germania (P6_422) by HSE06+D3(BJ) → calculated band gap 5.16 eV; vs observed: GeO2 (rutile, P42/mnm): band gap 4.68 eV
HfTiC2 (11-20) surface (R-3m), 9.6-Å-thick slab by DFT (PBE) → work function 3.57 eV
Ru4GeSi3 (R3), Ir substituting for Ru (Ir_Ru) (next to 1 Ge, 6 Ru and 6 Si), on 1 of 16 sublattice sites by DFT (PBE) → substitution energy 0.20 eV
Ga3AlN4 (Pm), Cd substituting for Ga (Cd_Ga) (site 2 of 3), on 1 of 12 sublattice sites by DFT (PBE) (remark: doubtful: the moment doesn't fit the electron count, so bands are partly filled on this k-mesh) → net spin moment of the cell 0.818 μB, largest spin moment on one atom 0.179 μB
cubic STO by DFT (PBE) → shear modulus (Hill average) 110.0 GPa, Young's modulus (Hill average) 271.2 GPa, elastic constant C11 311.7 GPa, elastic constant C12 97.73 GPa, elastic constant C44 112.0 GPa; vs observed: shear modulus 117 GPa (perovskite, isotropic aggregate value), Young's modulus 267 GPa, C11 319 GPa (cubic perovskite, 298 K), C12 102.5 GPa (cubic perovskite, single crystal, 295 K), C44 127 GPa (cubic)
Ga2SSe (P-6m2) by MACE-MPA-0+D3(BJ) (machine-learned potential) → bulk modulus 38 GPa
dibarium nitride (R-3m), neutral N-site vacancy (V_N), Ba-rich environment, 36 atoms per supercell by DFT (PBE) (remark: doubtful: it includes the strain energy of another functional's geometry) → formation energy 0.76 eV
Zn2SSe (R3m) by CHGNet 0.3.0+D3(BJ) (machine-learned potential) → volume 21.1 Å³ per atom
half-Heusler ZrCoBi, Pb substituting for Bi (Pb_Bi), on 1 of 8 sublattice sites by DFT (PBEsol) → lattice constant a 6.142 Å, mean distance from the doped site to its 4 nearest neighbours 2.678 Å, change in volume per atom 0.132 %
Al2ScGaO6 (Cm) by SevenNet-l3i5 (machine-learned potential) (remark: doubtful: the cell and its end members may not have kept one structure) → energy of mixing from AlGaO3 and AlScO3 in the C2/m structure 45.43 meV/atom
potassium metaantimonate (10-11) surface (R-3), 4.5-Å-thick slab by DFT (r2SCAN) → surface energy 0.63 J/m²
Ba2ScTaO6 (P4/mmm) by DFT (LDA) → lattice constant a 4.048 Å, lattice constant c 8.198 Å, density 7.373 g/cm³, mean distance to the nearest neighbour 2.144 Å, mean distance from Ta to its 6 nearest neighbours 1.993 Å
Ca2Zn2S3Se (11-20) surface (P3m1), 6.3-Å-thick slab by HSE06@PBE → ionization energy 5.97 eV
tantalum arsenide (100) surface (I4_1md), 6.9-Å-thick slab by DFT (PBE) → work function 4.77 eV
molybdenum monoarsenide (P6_3/mmc) by DFT (PBEsol) → formation energy -0.27 eV per atom
Ca2PbF6 (10-10) surface (P-3m1), 3.5-Å-thick slab by DFT (PBE) → mean distance to the nearest neighbour 2.252 Å, distance between the film's outermost nuclei 2.665 Å, shortest distance between two atoms 2.150 Å